Computed values

[r2SCAN] Pb6GeO8 in F-43m, No. 216: G-modulus = 19 GPa, Young's modulus (Y) = 48 GPa
[r2SCAN+D4] Nb3Te4S2 in C2/m, No. 12: G-modulus = 23 GPa, Young's modulus (Y) = 56 GPa
[r2SCAN+rVV10] MnTiAs in P-62m, No. 189: G-modulus = 84 GPa, Young's modulus (Y) = 205 GPa
[r2SCAN+rVV10] kotoite (magnesium orthoborate): G-modulus = 88 GPa, Young's modulus (Y) = 218 GPa
[r2SCAN] BiLi3SiO5 in Pna21, No. 33: G-modulus = 28 GPa, Young's modulus (Y) = 74 GPa
[r2SCAN+rVV10] chalcopyrite lithium aluminum telluride: G-modulus = 14 GPa, Young's modulus (Y) = 37 GPa
[r2SCAN+rVV10] RhNbSi in Pnma, No. 62: G-modulus = 128 GPa, Young's modulus (Y) = 326 GPa
[r2SCAN] Ga5Cu7 in P-1, No. 2: G-modulus = 53 GPa, Young's modulus (Y) = 140 GPa